Calculated properties

[TASK on r2SCAN+rVV10 geometries] shorted FeCAP made of (001)-oriented Pca21 HfO2 and Ir(111) electrodes, 8 cation planes thick, fcc Ir strained to fit the film, abrupt single-domain model, polarization counted from cubic fluorite (remark: the same calculation in r2SCAN+rVV10 missed its lab check; the electrode is strained by up to 6.4%; includes any change in the interface's bonding): change in electron Schottky barrier height on polarization reversal (P away from minus toward the electrode) = -0.34 eV
[r2SCAN+rVV10 on r2SCAN geometries] AlN (P63mc), cleavage along a (10-10) plane doped with Sn at Al sites, wurtzite structure, 1.62 Sn per nm² or 1 per 4 primitive cells of the plane, neutral cell, cut between atomic planes 1.79 Å apart, with Al and N outermost on both sides (remark: not checked against measurements): change in the work of rigid separation from the pure host value, per tin atom = -2.97 eV, rigid-block cohesive strength estimated at the separation of maximum traction in r2SCAN = 39.9 GPa, peak traction change Δσ_max/σ_max,0 relative to the pure crystal (estimated at the r²SCAN peak opening) = -11.9 %